First-principles data

At the the study of a defect in HSE06 (on r2SCAN's structures) level, F substituting for O (F_O) in eulytine (bismuth orthosilicate) shows an E_C − E_D of the dopant (HSE06) of 1.36 eV, an E_A − E_VBM of the defect (HSE06) of 3.98 eV and a HSE06 energy separation between the deepest defect level and the nearest band edge of 1.36 eV.